DFT results

DFT-PBEsol run on D019 Zr3Al finished: electronic density of states near the Fermi level (within about 0.2 eV) = 0.848 states/eV per atom
r²SCAN+SOC run on SrMgCu2Ag2 (P-3m1) finished: electronic density of states near the Fermi level (within about 0.2 eV) = 0.389 states/eV per atom
WC run on hexagonal intermetallic NbRu5 (P-62m) finished: electronic density of states near the Fermi level (within about 0.2 eV) = 1.015 states/eV per atom
hybrid DFT (HSE06) run on tetragonal intermetallic Cu2AuIn (P4/mmm) finished: electronic density of states near the Fermi level (within about 0.2 eV) = 0.218 states/eV per atom, average band velocity magnitude at E_F = 13.18 10⁵ m/s, arithmetic mean of the Voigt and Reuss shear moduli = 38.26 GPa, VRH-averaged elastic modulus E = 103.3 GPa, elastic modulus C11 = 166.7 GPa, elastic modulus C12 = 77.94 GPa
DFT-PBEsol run on trigonal intermetallic Pd2Sn3 (P-3m1), lattice parameters set to Pd2Ga3 values finished: electronic density of states near the Fermi level (within about 0.2 eV) = 0.372 states/eV per atom
AM05 run on AlAsSiO (P4/nmm) finished: electronic density of states near the Fermi level (within about 0.2 eV) = 0.252 states/eV per atom
hybrid DFT (HSE06) run on VGa (Cmcm), on the lattice of TaGa finished: electronic density of states near the Fermi level (within about 0.2 eV) = 0.241 states/eV per atom, average band velocity magnitude at E_F = 3.396 10⁵ m/s
DFT (r2SCAN) run on rhombohedral hafnium indium selenide (HfInSe2) (R-3m) finished: electronic density of states near the Fermi level (within about 0.2 eV) = 0.420 states/eV per atom, average band velocity magnitude at E_F = 5.801 10⁵ m/s, Drude plasma energy ħω_p averaged over directions = 4.051 eV, bare in-plane plasma frequency ω_p,ab = 4.814 eV, unscreened plasma frequency along c = 1.699 eV, ρ × λ (directional average) = 20.44 10⁻¹⁶ Ω m²
WC run on AgCu2Al (I4/mmm) finished: electronic density of states near the Fermi level (within about 0.2 eV) = 0.306 states/eV per atom, average band velocity magnitude at E_F = 9.977 10⁵ m/s
DFT (LDA) run on BaRu2AsP (I4mm) finished: electronic density of states near the Fermi level (within about 0.2 eV) = 0.336 states/eV per atom
WC run on hexagonal intermetallic MgPd2Ag3 (P6/mmm) finished: electronic density of states near the Fermi level (within about 0.2 eV) = 0.300 states/eV per atom
DFT-PBEsol run on Zr4GaSnN2 (P-6m2) finished: electronic density of states near the Fermi level (within about 0.2 eV) = 0.440 states/eV per atom, arithmetic mean of the Voigt and Reuss shear moduli = 87.96 GPa, VRH-averaged elastic modulus E = 222.1 GPa, elastic modulus C11 = 258.6 GPa, elastic modulus C12 = 91.70 GPa, elastic modulus C13 = 111.2 GPa
HISS run on orthorhombic intermetallic Mo2IrRh (Cmmm) finished: electronic density of states near the Fermi level (within about 0.2 eV) = 0.353 states/eV per atom, average band velocity magnitude at E_F = 8.587 10⁵ m/s
hybrid DFT (HSE06) run on rhombohedral intermetallic Co5Al2 (R-3m) finished: electronic density of states near the Fermi level (within about 0.2 eV) = 0.325 states/eV per atom, spin polarization P close to the Fermi level = -26.54 %, largest atomic spin magnetic moment = 2.267 μ_B
r²SCAN+rVV10 run on Cu3Au-type TaIr3 finished: electronic density of states near the Fermi level (within about 0.2 eV) = 0.309 states/eV per atom, average band velocity magnitude at E_F = 6.662 10⁵ m/s
rSCAN run on tetragonal intermetallic Nb2VRh (P4/mmm) finished: electronic density of states near the Fermi level (within about 0.2 eV) = 0.846 states/eV per atom, average band velocity magnitude at E_F = 3.027 10⁵ m/s
r²SCAN+rVV10 run on tetragonal Ge3Te (P4/mmm) (remark: doubtful) finished: electronic density of states near the Fermi level (within about 0.2 eV) = 0.441 states/eV per atom, average band velocity magnitude at E_F = 8.394 10⁵ m/s
rSCAN run on cubic intermetallic VCu2Al (Fm-3m) finished: electronic density of states near the Fermi level (within about 0.2 eV) = 0.794 states/eV per atom, average band velocity magnitude at E_F = 2.562 10⁵ m/s, spin polarization P close to the Fermi level = 48.83 %, largest atomic spin magnetic moment = 1.945 μ_B
LDA (VWN) run on SrPb2Bi (P4/mmm) (remark: doubtful) finished: electronic density of states near the Fermi level (within about 0.2 eV) = 0.565 states/eV per atom
vdW-DF-cx run on NbIr (P4/mmm), +0.8% biaxial strain in the (110) plane finished: electronic density of states near the Fermi level (within about 0.2 eV) = 0.839 states/eV per atom, average band velocity magnitude at E_F = 6.107 10⁵ m/s, E(ε) − E(0) = 1.885 meV/atom, average in-plane stress (tensile positive) = 2.295 GPa
DFT (r2SCAN) run on orthorhombic barium copper oxide (Ba2CuO3) (Immm) finished: electronic density of states near the Fermi level (within about 0.2 eV) = 0.116 states/eV per atom
PBEsol+D3(BJ) run on tetragonal intermetallic BaAuIn3 (I4mm), (110) biaxial strain, ε = +2% finished: electronic density of states near the Fermi level (within about 0.2 eV) = 0.415 states/eV per atom
rev-vdW-DF2+SOC run on XA-type Mn2FeAl, lattice parameters set to Mn2FeGa values (remark: doubtful) finished: electronic density of states near the Fermi level (within about 0.2 eV) = 1.190 states/eV per atom, largest atomic spin magnetic moment = 2.280 μ_B, maximum on-site orbital magnetic moment (absolute value) = 0.035 μ_B
DFT (r2SCAN) run on Ag3GeS4 (I-42m) finished: electronic density of states near the Fermi level (within about 0.2 eV) = 0.726 states/eV per atom